Computed values

Within r2SCAN meta-GGA, Co₅Ba₅O₁₄ (P3̄m1) is found to have a bulk modulus K of 115 GPa.
Within r2SCAN+rVV10, Ba3PdBi2 (Pnma) is found to have a bulk modulus K of 31 GPa.
Within r2SCAN meta-GGA, V₂CuO₆ (P1̄) is found to have a bulk modulus K of 42 GPa.
AlZn₂Zr₂ (I4/mmm) was studied in r2SCAN meta-GGA, where its bulk modulus K equals 107 GPa.
Sc₂CS (R3̄m) was studied in r2SCAN meta-GGA, where its bulk modulus K equals 132 GPa.
Within r2SCAN meta-GGA, ZnPt₅Mn₂ (Pbam) is found to have a bulk modulus K of 208 GPa.
Within r2SCAN+U, Ti₂Fe₃Li₅O₁₀ (P1̄) is found to have a bulk modulus K of 118 GPa.
Na2MnO3 (C2/m) was studied in r2SCAN+rVV10, where its bulk modulus K equals 120 GPa.
Ag₂Pd₃Ba (Cmmm) was studied in r2SCAN meta-GGA, where its bulk modulus K equals 91 GPa.
Ta4W5 (I4/mmm) was studied in r2SCAN meta-GGA, where its bulk modulus K equals 263 GPa.
Within r2SCAN meta-GGA, Be₂Pd₃Li₃ (P4mm) is found to have a bulk modulus K of 49 GPa.
perovskite BaZrS3 (Pnma) was studied in r2SCAN+rVV10, where its bulk modulus K equals 79 GPa.